gaseous VI2⁺, triplet, cation of: vanadium diiodide by B2GP-PLYP-D3(BJ)//ωB97X-D3(BJ) (remark: spin-contaminated) → Eel(quintet) − Eel(triplet) 0.35 eV
TaSi2 [P6222], off-center C on Ta's site by PBEsol + defect scattering theory (remark: not checked against measurements) → Tr(Δρ0)/(3c) (c → 0) 64.5 μΩ cm per at.%
dried amorphous SiO2, with strained, exposed Si and 1.4 free OH per nm², C atom (bonded to 3 H and O; one of 4 alike) of intact adsorbed Hf(OMe)4, coverage 0.69 per nm² by r²SCAN ΔSCF on r²SCAN+rVV10 geometries (remark: its lab check passed, but had no case like this; one small patch, and a learned potential made the glass; the surface is metastable, as it has a lower form; at best metastable, as a reacted form is lower) → C 1s core-electron binding energy (CEBE) from the adsorbate-free substrate's vacuum level on a scale anchored to one measured line 292.78 eV
a Si vacancy near the interface of pseudomorphic Si0.5Ge0.5 on Si(001), 2.0 Å into the Si from interface 1, at a site bonded to 4 Si by HSE06 (remark: one site in one model) → net spin moment, q = +2 0.00 μB, smallest Si-Si interatomic distance across the vacant site (charge state +2) 3.75 Å
GaN(10-10) fully covered with Ga–OH and N–H groups (one adsorbate per top-layer Ga or N), band of the Ga-O stretch of OH bonded to Ga (mixed with the antisymmetric Ga-N stretch of NH bonded to three Ga; skeletal bend at NH bonded to three Ga; 6 modes per cell), 1.0 nm² surface cell by r²SCAN+rVV10 (remark: not checked against measurements) → integrated IR absorption intensity per cell, polarised along the surface normal 130 km/mol
β-Si3N4(0001) with 6.0 NH2/nm² and 6.0 NH/nm², band of the symmetric N-H stretch of weakly hydrogen-bonded NH2 bonded to Si (5 modes per cell) at the reacting site before the step N-H* + Hf(NMe2)4 → N-Hf(NMe2)3* + HNMe2, 1.5 nm² surface cell by GGA-PBEsol (remark: such values missed their lab check in r2SCAN+rVV10) → intensity-weighted band center in the harmonic approximation 3367 cm-1
dissociative ionization of gas-phase SiH(OSiH3) by electron impact to give Si(OSiH3)⁺ + H + 2e⁻ by B2GP-PLYP-D3(BJ)//ωB97X-D3(BJ) (remark: not checked against measurements) → thermodynamic threshold (T = 0 K) 9.23 eV
NH adsorbed on Cu(111) by r²SCAN+rVV10//rev-vdW-DF2 (remark: the same calculation in rev-vdW-DF2 missed its lab check) → formation energy relative to NH3(g) and H2(g) 0.55 eV
CH3CH(CH3)NH* on Ni/Si-terminated NiSi(111) by rev-vdW-DF2 (remark: this method missed its lab check) → ΔE_form with CH4, NH3 and H2 gases as the energy reference 0.76 eV
an extra Au atom in amorphous Ta75Si25, relaxed from the largest voids, mean over sites by RPBE on r²SCAN geometries (remark: the same calculation in r2SCAN missed its lab check; a learned potential made the glass; single hops understate the barrier to diffusion) → migration barrier of the lowest-energy single hop, relative to its starting site 0.73 eV, insertion energy at the transition state of the easiest hop, with respect to bulk Au 2.19 eV
2-atom Ti cluster on single-layer hexagonal BN, most favorable adsorption geometry found, cluster unreacted with the surface by rev-vdW-DF2 (remark: the same calculation in r2SCAN+rVV10 missed its lab check) → binding energy per atom relative to isolated adatoms (positive = bound) 1.18 eV, dissociation energy for loss of one atom as an isolated adatom 2.36 eV, E_f/atom, referenced to the bulk metal 3.28 eV, Eb/n relative to isolated gas-phase atoms (positive = bound) 2.11 eV
aqueous Ge-O scission with HCl as the etching species (Ge(OH)3-OGe(OH)3 cluster for GeO2), associative reaction path, 1 M etchant as a preformed complex, 3 added explicit waters by ωB97M-V/SMD//B3LYP-D4 (remark: this method missed its lab check; in ωB97M-V/SMD it lies below a neighboring minimum, so is no barrier from that side) → G(TS1) − G(separated reactants) for Ge–Cl formation at 25 °C 18.3 kJ/mol, G(TS2) − G(separated reactants) for H transfer at 25 °C 12.5 kJ/mol
C₃-back-bonded Si dangling bond near the polar-face interfaces of nitrided SiO2 with 4H-SiC, 0.7 Å into the 4H-SiC from interface 1, the Si face, (0001), of 4H-SiC against nitrided SiO2, total charge 0, reaction: Si• + H2 → Si-H + H by HISS (remark: one path at one site in one model; the end is hardly a minimum; the same calculation in HSE06 missed its lab check) → activation energy for the reverse reaction, Ea,r 0.05 eV, ΔE_rxn 0.54 eV
gaseous GaClBr⁺, singlet, cation of: bromochlorogallium by ωB97X-D3(BJ) → harmonic vibrational frequency of mode 1 of 4 (ascending order) 104 cm-1, harmonic vibrational frequency of mode 2 of 4 (ascending order) 104 cm-1, harmonic vibrational frequency of mode 3 of 4 (ascending order) 330 cm-1, harmonic vibrational frequency of mode 4 of 4 (ascending order) 574 cm-1
SiBr2 adsorbed on Si-terminated C54-TiSi2(111) by detailed balance with unit sticking on r²SCAN+rVV10//rev-vdW-DF2 (remark: the same calculation in rev-vdW-DF2 missed its lab check on binding energies; some starts fell apart, so it may be short-lived) → log10 of the rate constant for desorption in s⁻¹ at 200 °C -6.3, log10 of the rate constant for desorption in s⁻¹ at 300 °C -2.3, log10 of the rate constant for desorption in s⁻¹ at 400 °C 0.5
amorphous InGaZnO4 (cooled at 3 K/ps), O atom (bonded to 2 In and 1 Zn; 2.41 Å from the defect) at an O vacancy holding two H (charge +2; as one H on metal and a hydroxyl; the missing O was bonded to 2 In, 1 Ga and 1 Zn; nearest metals Ga at 1.9 Å, Zn at 2.1 Å, In at 2.3 Å, In at 2.5 Å and Zn at 3.3 Å) by HSE06 on r²SCAN geometries (remark: such values missed their lab check; a learned potential made the glass) → nuclear quadrupole coupling constant C_Q of ¹⁷O 6.65 MHz
amorphous In2O3, O atom (bonded to 4 In; 3.81 Å from the defect) at an O vacancy holding one H (charge +1; as H on metal; the missing O was bonded to 3 In; nearest metals In at 2.1 Å, In at 2.3 Å, In at 3.1 Å, In at 3.7 Å and In at 3.9 Å) by HSE06 on r²SCAN geometries (remark: such values missed their lab check; a learned potential made the glass; includes a lasting rearrangement of the glass; the sign means little, as η is near 1) → nuclear quadrupole coupling constant C_Q of ¹⁷O 2.76 MHz
N2H4 adsorbed on a (111) iridium surface already carrying 3.1 acetylacetonate groups per square nanometer, 1.61 nm² cell, acac: acetylacetonate by rev-vdW-DF2 (remark: this method missed its lab check on clean surfaces; the layer rearranges into a higher form than its reference, and a lower one may exist; the layer has a lower arrangement that the search missed; the search may have missed a lower arrangement of the layer; the clean surface's cell may differ in width) → ΔΔE_ads vs. clean surface (positive = weaker binding) 0.12 eV
ZrMoP [P-62m], cell and coordinates from the r²SCAN meta-GGA by r²SCAN + Boltzmann transport with a constant mean free path (remark: not checked against measurements) → transverse Lorentz-force magnetoresistance Δρ/ρ (mean over three axes, B × MFP = 100 T nm) 3.4 %, transverse Lorentz-force magnetoresistance Δρ/ρ (mean over three axes, B × MFP = 1000 T nm) 76 %, longitudinal orbital MR ratio [ρ(B) − ρ(0)]/ρ(0) at Bℓ = 100 T nm, three-axis mean 1.8 %, longitudinal orbital MR ratio [ρ(B) − ρ(0)]/ρ(0) at Bℓ = 1000 T nm, three-axis mean 33 %
α-Al2O3 [R-3c], vacancy of Al, charge +1, spin 1, about C1 symmetry, nucleus: O with 3 Al at 1.87 to 1.93 Å, with the most spin, mean of 2 alike by r²SCAN on HSE06 geometries (remark: the state is in doubt) → ¹⁷O quadrupolar coupling constant CQ -11.5 MHz, spin density integrated over the atom's Voronoi cell 0.705 electrons
gaseous GaFI2, name: fluorodiiodogallium by binary-encounter-Bethe (BEB) theory on Hartree-Fock orbitals with an ωB97M-V threshold (remark: not checked against measurements) → peak electron-impact TICS 12.9 Å², electron energy at the ionization cross section maximum 64 eV
wurtzite Al0.75Sc0.25N with Ge on 6.25% of the cation sites and compensating vacancies on 2.08% of the cation sites, stress-free, one quasi-random Al32Sc12Ge3N48 cell by r²SCAN+rVV10 → static dielectric constant in the c-plane, strain-clamped 9.32, static dielectric constant parallel to c at constant strain, ε∥^S 12.23
clean tungsten (110) surface, reaction AlMe3 → AlMe2* + Me* (AlMe3 = trimethylaluminium) at a full inhibitor layer of bis(dimethylamino)dimethylsilane (bound by SiMe2(NMe2)2 → SiC4H12N* + C2H6N*; 1.3 per nm²), 1.48 nm² supercell, gas pressure 10 Pa by transition-state theory on r²SCAN+rVV10 (remark: not checked against measurements; from a constrained structure, not a true saddle; the top may be a constrained point on the way into the layer; with estimated vibrations) → log10 A (s⁻¹), reaction from the adsorbed state, 250 °C 12.1, base-10 logarithm of the unimolecular rate constant from the adsorbed state in s⁻¹ at 250 °C 7.3
the gas-phase dissociation Me2NNH2 → CH3N(CH2)NH2 + H, parent molecule: 1,1-dimethylhydrazine by r²SCAN-D4//ωB97X-D3(BJ) (remark: not checked against measurements) → D_0 3.73 eV